Computed values

Q: What does r2SCAN give for a Ga atom (bonded to 4 O; 2.47 Å from the defect) at an O vacancy holding one H (charge +1; as H on metal; the missing O was bonded to 3 Ga; nearest metals Ga at 1.7 Å, Ga at 2.3 Å, Ga at 2.5 Å, Ga at 2.9 Å and Ga at 3.3 Å) in amorphous Ga-Zn oxide (Ga:Zn = 5:1) (remark: not checked against measurements; a learned potential made the glass; without the cell's charged background, about 0.2 eV higher per unit of positive charge; with the core hole its sign may differ)?
A: The initial-state gallium 1s core-electron binding energy minus its mean value in the film without defects is 0.13 eV and the ΔEB(Ga 1s, initial state) with respect to the same site in the defect-free cell is 0.29 eV.

Q: What does r2SCAN give for a Ga atom (bonded to 4 O; 3.63 Å from the defect) at interstitial H (charge -1; as H on metal; nearest metals Ga at 1.6 Å, Zn at 1.9 Å, Ga at 3.0 Å, Ga at 3.3 Å and Ga at 3.6 Å) in amorphous GaZnO_x (Ga/Zn = 2/1) (remark: not checked against measurements; a learned potential made the glass; usually not the lowest form at this charge; includes a lasting rearrangement of the glass; without the cell's charged background, about 0.2 eV higher per unit of positive charge; with the core hole its sign may differ)?
A: The initial-state gallium 1s core-electron binding energy minus its mean value in the film without defects is 0.24 eV and the ΔEB(Ga 1s, initial state) with respect to the same site in the defect-free cell is 0.18 eV.